{"compound": "Cs2LiVO4", "space_group": "Cmc21", "system": "holes", "method": "r²SCAN + SOC", "remark": "The holes are so heavy that they may hop rather than move in bands, which the calculation assumes", "Seebeck coefficient at 600 K (doping 1e+18 per cm³) [μV/K]": 826, "Seebeck coefficient at 600 K (doping 1e+19 per cm³) [μV/K]": 627, "Seebeck coefficient at 600 K (doping 1e+20 per cm³) [μV/K]": 429, "Seebeck coefficient at 600 K (doping 1e+21 per cm³) [μV/K]": 230}
{"compound": "InS", "space_group": "R3̄m", "system": "holes", "method": "r²SCAN + SOC", "Seebeck coefficient at 600 K (doping 1e+18 per cm³) [μV/K]": 557, "Seebeck coefficient at 600 K (doping 1e+19 per cm³) [μV/K]": 360, "Seebeck coefficient at 600 K (doping 1e+20 per cm³) [μV/K]": 174, "Seebeck coefficient at 600 K (doping 1e+21 per cm³) [μV/K]": 50}
{"compound": "orthorhombic PbF₂", "system": "holes", "method": "HSE06 + SOC", "Seebeck coefficient at 600 K (doping 1e+18 per cm³) [μV/K]": 742, "Seebeck coefficient at 600 K (doping 1e+19 per cm³) [μV/K]": 544, "Seebeck coefficient at 600 K (doping 1e+20 per cm³) [μV/K]": 349, "Seebeck coefficient at 600 K (doping 1e+21 per cm³) [μV/K]": 174}
{"compound": "AlAgGeO₄", "space_group": "I4̄", "system": "electron transport", "method": "HSE06 + SOC", "Seebeck coefficient at 600 K (doping 1e+18 per cm³) [μV/K]": -469, "Seebeck coefficient at 600 K (doping 1e+19 per cm³) [μV/K]": -275, "Seebeck coefficient at 600 K (doping 1e+20 per cm³) [μV/K]": -107}